DFT results

Compound, System, Method, Remark, Result
"H/Si(110) surface, H-covered everywhere but the reaction site", "reaction SnCl2(g) → SnCl2* (addition to dangling bonds; the Sn atom bridges the two sites) at two bonded surface atoms (bare Si and bare Si), 1.25 nm² cell", transition-state theory on RPBE//r2SCAN+rVV10, r2SCAN+rVV10 missed its lab check on barriers; a barrierless path may exist; a lower path may exist, "log10 of the rate of crossing the barrier in s⁻¹ (from the gas at 1 Torr, per free site, 800 °C) 1.6; log10 of the rate of crossing the barrier in s⁻¹ (from the gas at 1 Torr, per free site, 1000 °C) 1.6; log10 of the rate constant of crossing the barrier in s⁻¹ (from the adsorbed state, 400 °C) 11.4; log10 of the rate constant of crossing the barrier in s⁻¹ (from the adsorbed state, 600 °C) 11.7; log10 of the rate constant of crossing the barrier in s⁻¹ (from the adsorbed state, 800 °C) 11.8"
α-cristobalite SiO₂(101) slab terminated by 4.9 single Si–OH groups per nm² of surface, "etch step (*O)2(*S)SiF + HCl(g) → (*O)2SiClF + *SH (HCl breaking the Si-S back bond; S in place of one of the site's O neighbours), 1.63 nm² cell", transition-state theory on r2SCAN+rVV10, this method missed its lab check on barriers, "log10 of the rate of crossing the barrier in s⁻¹ (from the gas at 1 Torr, per free site, 25 °C) -13.8; log10 of the rate of crossing the barrier in s⁻¹ (from the gas at 1 Torr, per free site, 250 °C) -6.7; log10 of the rate of crossing the barrier in s⁻¹ (from the gas at 1 Torr, per free site, 600 °C) -2.9; log10 of the rate constant of crossing the barrier in s⁻¹ (from the adsorbed state, 25 °C) -9.2; log10 of the rate constant of crossing the barrier in s⁻¹ (from the adsorbed state, 250 °C) -0.2; log10 of the rate constant of crossing the barrier in s⁻¹ (from the adsorbed state, 600 °C) 4.5"
2×1-reconstructed clean Si(001), "reaction C2H2(g) → C2H2* (addition to dangling bonds; one C atom bonds to each site) at neighbouring atoms of two dimers in one row (bare Ge and bare Ge), 2.36 nm² cell", transition-state theory on r2SCAN+rVV10, "this method missed its lab check on barriers; a state with two lone dangling bonds may have a lower, spin-polarized form", "log10 of the rate of crossing the barrier in s⁻¹ (from the gas at 1 Torr, per free site, 400 °C) 4.8; log10 of the rate of crossing the barrier in s⁻¹ (from the gas at 1 Torr, per free site, 600 °C) 4.4; log10 of the rate of crossing the barrier in s⁻¹ (from the gas at 1 Torr, per free site, 800 °C) 4.1; log10 of the rate of crossing the barrier in s⁻¹ (from the gas at 1 Torr, per free site, 1000 °C) 3.9; log10 of the rate constant of crossing the barrier in s⁻¹ (from the adsorbed state, 400 °C) 10.4; log10 of the rate constant of crossing the barrier in s⁻¹ (from the adsorbed state, 600 °C) 10.8"
"NH₂/NH-terminated β-Si₃N₄(0001) (6.0 NH₂/nm², 6.0 NH/nm²)", "etch step (*N)2(*NH)Si(OH) + H2O(g) → (*N)2Si(OH)2···*NH2 (H2O adding across the Si-N back bond (to *NH), with a neighbouring group of the surface as the proton's relay), 1.50 nm² cell", transition-state theory on HSE06-D3(BJ)//r2SCAN+rVV10, r2SCAN+rVV10 missed its lab check on barriers, "log10 of the rate of crossing the barrier in s⁻¹ (from the gas at 1 Torr, per free site, 25 °C) -26.5; log10 of the rate of crossing the barrier in s⁻¹ (from the gas at 1 Torr, per free site, 250 °C) -14.7; log10 of the rate of crossing the barrier in s⁻¹ (from the gas at 1 Torr, per free site, 600 °C) -8.3; log10 of the rate constant of crossing the barrier in s⁻¹ (from the adsorbed state, 25 °C) -24.6; log10 of the rate constant of crossing the barrier in s⁻¹ (from the adsorbed state, 250 °C) -9.4; log10 of the rate constant of crossing the barrier in s⁻¹ (from the adsorbed state, 600 °C) -1.4"
pristine GaAs(001) c(4×4)β, "reaction Si2H6(g) → SiH3* + SiH3* (dissociative adsorption) at the two atoms of one dimer (bare As and bare As), the dimer is the middle one of its block, 1.28 nm² cell", transition-state theory on HSE06-D3(BJ)//r2SCAN+rVV10, r2SCAN+rVV10 missed its lab check on barriers, "log10 of the rate of crossing the barrier in s⁻¹ (from the gas at 1 Torr, per free site, 400 °C) -7.8; log10 of the rate of crossing the barrier in s⁻¹ (from the gas at 1 Torr, per free site, 550 °C) -5.9; log10 of the rate of crossing the barrier in s⁻¹ (from the gas at 1 Torr, per free site, 700 °C) -4.6; log10 of the rate constant of crossing the barrier in s⁻¹ (from the adsorbed state, 400 °C) -1.6; log10 of the rate constant of crossing the barrier in s⁻¹ (from the adsorbed state, 550 °C) 0.9; log10 of the rate constant of crossing the barrier in s⁻¹ (from the adsorbed state, 700 °C) 2.6"
adsorbate-free Ge(001)-(2×1) strained biaxially by −1.5% in the surface plane, "reaction Si2H6(g) → Si2H5* + H* (dissociative adsorption) at the two atoms of one dimer (bare Ge and bare Ge), 2.48 nm² cell", transition-state theory on rev-vdW-DF2//r2SCAN+rVV10, r2SCAN+rVV10 missed its lab check on barriers, "log10 of the rate of crossing the barrier in s⁻¹ (from the gas at 1 Torr, per free site, 300 °C) -0.3; log10 of the rate of crossing the barrier in s⁻¹ (from the gas at 1 Torr, per free site, 400 °C) 0.0; log10 of the rate of crossing the barrier in s⁻¹ (from the gas at 1 Torr, per free site, 500 °C) 0.2; log10 of the rate constant of crossing the barrier in s⁻¹ (from the adsorbed state, 300 °C) 7.5; log10 of the rate constant of crossing the barrier in s⁻¹ (from the adsorbed state, 400 °C) 8.2; log10 of the rate constant of crossing the barrier in s⁻¹ (from the adsorbed state, 500 °C) 8.8"
"otherwise H-covered Si(001)-2×1, with one C atom in the nearest like top site that isn't bonded to the site", "reaction SiH2Cl2(g) → SiH2Cl* + Cl* (dissociative adsorption) at the two atoms of one dimer (bare Si and bare Si), 2.36 nm² cell", transition-state theory on HSE06-D3(BJ)//r2SCAN+rVV10, r2SCAN+rVV10 missed its lab check on barriers, "log10 of the rate of crossing the barrier in s⁻¹ (from the gas at 1 Torr, per free site, 400 °C) 4.2; log10 of the rate of crossing the barrier in s⁻¹ (from the gas at 1 Torr, per free site, 600 °C) 3.6; log10 of the rate of crossing the barrier in s⁻¹ (from the gas at 1 Torr, per free site, 800 °C) 3.3; log10 of the rate of crossing the barrier in s⁻¹ (from the gas at 1 Torr, per free site, 1000 °C) 3.0; log10 of the rate constant of crossing the barrier in s⁻¹ (from the adsorbed state, 400 °C) 10.8; log10 of the rate constant of crossing the barrier in s⁻¹ (from the adsorbed state, 600 °C) 11.0"